DFT results

We ran HSE06 on the (010) surface of UReB4 [Cmmm] (13.9 Å film) and found that its electronic density of states near the Fermi level (within about 0.2 eV) is 0.344 states/eV per atom.

We ran r2SCAN on a (001)-oriented TiNb surface [P4/nmm, tetragonal] (19.3 Å thin film) and found that its electronic density of states near the Fermi level (within about 0.2 eV) is 1.445 states/eV per atom.

We ran AM05 on a (101̄0)-oriented MgTi₂C surface [P6₃/mmc, hexagonal] (13.3 Å thin film) and found that its electronic density of states near the Fermi level (within about 0.2 eV) is 0.769 states/eV per atom.

When a (001)-oriented V₃B₃C surface [Cmcm, orthorhombic] (4.4 Å thin film) is calculated with HSEsol, the electronic density of states near the Fermi level (within about 0.2 eV) is 0.340 states/eV per atom.

When a (311)-oriented L12 TiPd₃ surface (4.7 Å thin film) is calculated with PBEsol, the electronic density of states near the Fermi level (within about 0.2 eV) is 0.593 states/eV per atom.

We ran PBEsol+SOC on Ti₂VSi₂ [P4/mbm, tetragonal] and found that its electronic density of states near the Fermi level (within about 0.2 eV) is 0.549 states/eV per atom.

When a (110) film of NbPt2 (about 10 Å thick, with Ta for the outermost Nb) is calculated with WC, the electronic density of states near the Fermi level (within about 0.2 eV) is 0.599 states/eV per atom.

We ran PBEsol on a (100)-oriented Zr₂Co₂Sn surface [P4/mbm, tetragonal] (14.2 Å thin film) and found that its electronic density of states near the Fermi level (within about 0.2 eV) is 0.780 states/eV per atom.